Calculated properties

HSE06-D3(BJ)//r2SCAN+rVV10 predicts that an inhibitor layer of (3-aminopropyl)triethoxysilane (bound by APTES + H* → SiC7H18NO2* + C2H6O) on amorphous HfO2 film surface with an areal OH density of 6.7/nm² (in-plane cell area 1.19 nm²) (remark: r2SCAN+rVV10 missed its lab check on layers' densities and losses; one patch of a glass that a learned potential made) has a saturation coverage, until sites run out or further molecules gain over 1.1 eV less than the first of 1.7 molecules per nm².
optB88-vdW//r2SCAN+rVV10 predicts that the reaction [C3H7O]* + Hf(NMe2)4 → NMe2* + [C3H7O]Hf(NMe2)3 (Hf(NMe2)4 = tetrakis(dimethylamido)hafnium) at a full inhibitor layer of isopropanol (bound by iPrOH → C3H7O* + ½ H2; 3.4 per nm²) on bare Cu(111) slab (in-plane cell area 1.48 nm²) (remark: not checked against measurements) has an energy change of reaction from isolated reactants to adsorbed products of -1.02 eV and a ΔE_r for non-interacting reactants going to non-interacting products of -0.06 eV.
transition-state theory on rev-vdW-DF2//r2SCAN+rVV10 predicts that the reaction [C6H6N]* + WOCl4 → Cl* + [C6H6N]WOCl3 at a full inhibitor layer of aniline (bound by aniline + OH* → C6H6N* + H2O; 4.5 per nm²), less one molecule per cell, on amorphous Al2O3 with 7.2 OH per nm² (1.11 nm² cell, gas at 10 Pa) (remark: not checked against measurements; from a constrained structure, not a true saddle; one patch of a glass that a learned potential made; the slab has a lower form; with estimated vibrations) has an Arrhenius activation energy E_a with the adsorbed state as initial state, T = 400 °C of 1.04 eV, a log10(k/s⁻¹) from the adsorbed state at 400 °C of 5.5 and a log10 of the reaction probability at 400 °C of -8.1.
r2SCAN+rVV10 predicts that the reaction ZnEt2 → C4H9Zn* + H* (by C-H scission; ZnEt2 = diethylzinc) at a full inhibitor layer of butanethiol (bound by BuSH → C4H9S* + ½ H2; 5.9 per nm²) on bare Mo(110) (1.54 nm² cell) (remark: not checked against measurements; other bonds change too; the inhibitors move aside, over an unknown barrier) has an energy change of reaction from isolated reactants to adsorbed products of 0.13 eV.
optB88-vdW//r2SCAN+rVV10 gives the reaction O-H* + Y(MeCp)3 → O-Y(MeCp)2* + MeCpH (Y(MeCp)3 = tris(methylcyclopentadienyl)yttrium) at a full inhibitor layer of (dimethylamino)trimethylsilane (bound by SiMe3(NMe2) + H* → SiC3H9* + C2H7N; 2.8 per nm²) on amorphous SiO2 with 4.1 OH per nm² (1.45 nm² cell) (remark: not checked against measurements; a spectator ligand has slipped on or left its metal; one patch of a glass that a learned potential made; the slab has a lower form) an energy of the transition state with respect to the separated reactants of 2.18 eV, an activation barrier from the adsorbed state of 3.22 eV and a change in transition-state energy due to the inhibitor (inhibited − uninhibited, most favorable site on each) of 3.31 eV.
transition-state theory on optB88-vdW//r2SCAN+rVV10 predicts that H2 adsorbed on a full inhibitor layer of C6H6 (bound by C6H6 → C6H5* + ½ H2; 2.7 per nm²) on bare W(110) (1.48 nm² cell, gas at 10 Pa) (remark: r2SCAN+rVV10 missed its lab check on layers' densities and losses) has a lg θ_eq for molecular adsorption at 250 °C, with no reactions considered of -7.8.
optB88-vdW//r2SCAN+rVV10 predicts that the reaction Ru(tmm)(CO)3 → C7H5O3Ru* + H* (by C-H scission; Ru(tmm)(CO)3 = tricarbonyl(trimethylenemethane)ruthenium) at a full inhibitor layer of 1,3-diisopropylimidazol-2-ylidene (bound by IiPr → C9H15N2* + ½ H2; 1.9 per nm²), less one molecule per cell, on bare Ru(0001) slab (in-plane cell area 1.57 nm²) (remark: not checked against measurements; other bonds change too) has an energy of the transition state with respect to the separated reactants of -3.08 eV, an activation barrier from the adsorbed state of 0.08 eV, a change in transition-state energy due to the inhibitor (inhibited − uninhibited, most favorable site on each) of -0.36 eV and an energy change of reaction from isolated reactants to adsorbed products of -3.81 eV.
r2SCAN+rVV10 gives the reaction Ru(EtCp)2 → C14H17Ru* + H* (by C-H scission; Ru(EtCp)2 = bis(ethylcyclopentadienyl)ruthenium) at a full inhibitor layer of pyridine (bound by pyridine → C5H4N* + H*; 2.0 per nm²), less one molecule per cell, on a-MoO3 surface (4.1 OH nm⁻²) representing the native oxide of molybdenum (in-plane cell area 1.46 nm²) (remark: an unconfirmed saddle; its electronic state is in doubt; one patch of a glass that a learned potential made) a reacting H-O distance at the transition state of 1.22 Å, a reacting C-Mo distance at the transition state of 2.43 Å, a reacting C-H distance at the transition state of 1.37 Å and a reacting O-Mo distance at the transition state of 2.10 Å.
transition-state theory on rev-vdW-DF2//r2SCAN+rVV10 predicts that the reaction MoO2Cl2 → MoO2Cl* + Cl* at a full inhibitor layer of 2,2,6,6-tetramethyl-3,5-heptanedione (enol) (bound by Hthd → C11H19O2* + ½ H2; 1.7 per nm²) on bare TiN(100) surface (1.78 nm² slab cell, gas phase at 10 Pa) (remark: not checked against measurements; from a constrained structure, not a true saddle; its electronic state is in doubt; the adsorbed precursor is ionized, so this holds only at about one per cell; the rate leaves out the wait in a deeper state, so may be far too fast; the top may be a constrained point on the way into the layer; with estimated vibrations) has a log10(r_net / s⁻¹) per site at 250 °C, competing reactions neglected of 4.2, a log10(r_net / s⁻¹) per site at 400 °C, competing reactions neglected of 3.9 and a log10(r_net / s⁻¹) per site at 550 °C, competing reactions neglected of 3.4.
transition-state theory on ωB97M-V//r2SCAN+rVV10 predicts that the reaction PH2(tBu) → PH(tBu)* + H* (PH2(tBu) = (tert-butyl)phosphine) on dimerized (100) face of Si0.5Ge0.5 (2×1 reconstruction, every dimer atom singly H-terminated) (1.22 nm² slab cell, gas phase at 10 Pa) (remark: r2SCAN+rVV10 missed its lab check on sticking probabilities; one random arrangement of the alloy; the product can fall back, so it assumes a further step that takes 1 s) has a log10(r_net / s⁻¹) per site at 150 °C, competing reactions neglected of -9.4, a log10(r_net / s⁻¹) per site at 250 °C, competing reactions neglected of -8.8, a log10(r_net / s⁻¹) per site at 350 °C, competing reactions neglected of -9.4 and a log10(r_net / s⁻¹) per site at 450 °C, competing reactions neglected of -9.9.
transition-state theory on rev-vdW-DF2//r2SCAN+rVV10 (no better than guessing on published processes) gives the initial uptake of WF6 with no inhibitor on bare W(110) versus methylated amorphous SiO2 (SiOCH model) with 2.8 Si-CH3 per nm² and 1.4 OH per nm² (p_precursor = 10 Pa) (remark: this method missed its lab check on sticking probabilities; first steps on ideal surfaces, not a film's selectivity; one patch of a glass that a learned potential made; the slab may have a lower form; this approach missed its lab check on selectivity) a log10 uptake rate on W(110) minus log10 uptake rate on SiOCH at 250 °C of 9.8, a log10 uptake rate on W(110) minus log10 uptake rate on SiOCH at 400 °C of 8.6 and a log10 uptake rate on W(110) minus log10 uptake rate on SiOCH at 550 °C of 7.7.
r2SCAN+rVV10 gives the reaction N-H* + HfCl4 → N-HfCl3* + HCl at a full inhibitor layer of butanethiol (bound by BuSH + NH2* → C4H9S* + NH3; 3.4 per nm²), less one molecule per cell, on (NH2 + H)/Si(100)-(2×1) (1 NH2 and 1 H per dimer, all NH2 on the same side of the row) (in-plane cell area 1.18 nm²) (remark: not checked against measurements) an energy change of reaction from isolated reactants to adsorbed products of -0.08 eV and a ΔE_r for non-interacting reactants going to non-interacting products of 0.23 eV.